When the reaction Ni(iPr-dad)* → Ni(CH3CH(CH3)NCHCHNC(CH3)CH3)* + H* on Al/Ni-terminated NiAl(110) (iPr-dad: 1,4-diisopropyl-1,4-diazabutadiene) is calculated with RPBE//rev-vdW-DF2, the forward activation barrier from the adsorbed reactant is 1.58 eV.
We ran rev-vdW-DF2//r²SCAN+rVV10 on NH₃ adsorbed on OH-terminated amorphous InGaZnO₄ (6.9 OH nm⁻²) (molecular adsorption, coverage 0.86 nm⁻²) (remark: not checked against measurements; one small patch, and a learned potential made the glass; the surface is metastable, as it has a lower form) and found that its ΔE_ads (negative means binding) is -0.90 eV.
We ran DFT-r2SCAN on an O atom (bonded to 1 Ga and 3 Zn; 2.86 Å from the defect) at interstitial H (charge +1; as a hydroxyl; nearest metals Zn at 2.4 Å, Zn at 2.6 Å, Zn at 2.6 Å, Zn at 3.0 Å and Ga at 3.0 Å) in amorphous Ga-Zn oxide (Ga:Zn = 1:5) (remark: not checked against measurements; a learned potential made the glass; without the cell's charged background, about 0.2 eV higher per unit of positive charge; with the core hole its sign may differ) and found that its initial-state O 1s core-level binding energy shift relative to the O average in the defect-free film is 0.77 eV and its O 1s binding energy shift in the initial-state approximation, relative to the same atom without the defect is 0.22 eV.
When the band of the antisymmetric C-H stretch of CH3 bonded to Si (6 modes per cell) at the reacting site after the step Ge-H* + SiMe3(NMe2) → Ge-SiMe3* + HNMe2 on H-terminated Ge(100)-(2×1) (one H per dimer atom) (lateral cell size 1.3 nm²) is calculated with rev-vdW-DF2 (remark: the product may have lower forms), the intensity-weighted mean harmonic frequency is 3008 1/cm.
We ran ωB97M-V//r²SCAN+rVV10 on the reaction C2H4(g) → C2H4* (addition to dangling bonds; one C atom bonds to each site) at two neighbouring atoms of a step's edge (bare Si and bare Si) on otherwise H-covered 4H-SiC(000-1) with bilayer steps (2.62 nm² cell) (remark: not checked against measurements; a structure isn't fully relaxed; its electronic state is in doubt) and found that its E(product) − E(separated reactants) is -3.98 eV.
We ran transition-state theory on ωB97M-V//r²SCAN+rVV10 on the reaction N-H* + SiH4 → N-SiH3* + H2 on amorphous Si3N4 with 4.3 NH2 and 4.3 NH per nm² (1.16 nm² cell, gas at 10 Pa) (remark: r2SCAN+rVV10 missed its lab check on sticking probabilities; its edge-sharing tetrahedra may be unusually reactive; one patch of a glass that a learned potential made; the saddle may be that of another motion; the slab has a lower form) and found that its E_a(from adsorbed state, 250 °C) in the Arrhenius rate law is 1.57 eV, its log10 of the surface reaction rate constant relative to the adsorbed state, k in s⁻¹, T = 250 °C is -4.1, its log10 of the rate constant of the reverse reaction in s⁻¹ at 250 °C is -9.6 and its log10 of the reaction probability per impingement at T = 250 °C is -15.8.
When the reaction [C6H5N]H* + MoO2Cl2 → [C6H5N]MoO2Cl* + HCl at a full inhibitor layer of aniline (bound by aniline + OH* → C6H6N* + H2O; 2.3 per nm²), less one molecule per cell, on hydroxylated monoclinic ZrO₂ (1̄11) surface with a bridging OH density of 4.5 nm⁻² (in-plane cell area 1.33 nm², pressure of the gas 10 Pa) is calculated with transition-state theory on HSE06-D3(BJ)//r²SCAN+rVV10 (remark: not checked against measurements; an upper limit; with estimated vibrations), the log10 of the reaction probability per impingement at T = 400 °C is 0.0.
When the first transition state in the aqueous cleavage of the Si-Si bond of Si(OSiH3)3-SiH3 (a cluster model of silicon under its native oxide) by HF (3 further explicit waters, etchant at 1 mol/L, associative path; at this point: Si-F forms and 2 H transfers) is calculated with ωB97M-V/SMD//B3LYP-D4, the Si(central)–Si(leaving) Wiberg index is 0.89, the IAO charge on the central Si atom is 1.50 e, the IAO charge q(Si) of the leaving atom is 0.32 e and the forming-bond Si–F Wiberg index is 0.31.
When the gas-phase dissociative ionization e⁻ + TeCl(OiPr) → TeCl⁺ + OiPr + 2 e⁻ is calculated with CCSD(T)//ωB97X-D3(BJ) (remark: not checked against measurements), the minimum energy thermochemically required for the reaction at 0 K is 11.26 eV.
We ran r²SCAN+rVV10 on an ordinary bond between two C atoms close to where SiO₂ meets the polar faces of 4H-SiC (interface model 4) (1.1 Å into the 4H-SiC from interface 1, the Si face, (0001), of 4H-SiC against SiO2, total charge 0, reaction: C-C + H2 → C-H + H-C) (remark: one path at one site in one model; not checked against measurements) and found that its ΔE‡ (forward) is 3.31 eV, its reverse activation energy is 3.49 eV and its reaction energy, ΔE is -0.18 eV.
We ran rev-vdW-DF2 on the decomposition of surface-bound CH₂ to surface-bound CH and hydrogen adatom on Rh(211) (remark: this method missed its lab check) and found that its forward activation barrier from the adsorbed reactant is 0.22 eV.
When the reaction O-H* + Ru(EtCp)2 → O-Ru(EtCp)* + EtCpH (Ru(EtCp)2 = bis(ethylcyclopentadienyl)ruthenium) at a full inhibitor layer of dichlorodimethylsilane (bound by SiMe2Cl2 + H* → SiC2H6Cl* + HCl; 2.8 per nm²) on amorphous SiO₂ surface with an OH density of 4.1 nm⁻² (lateral cell area: 1.45 nm²) is calculated with rev-vdW-DF2//r²SCAN+rVV10 (remark: not checked against measurements; one patch of a glass that a learned potential made; the slab has a lower form), the saddle-point energy relative to the isolated reactants is 1.69 eV, the activation barrier relative to the adsorbed state is 2.25 eV, the reaction energy from the separated reactants to the adsorbed products is 1.39 eV and the reaction energy between isolated reactants and isolated products is 2.14 eV.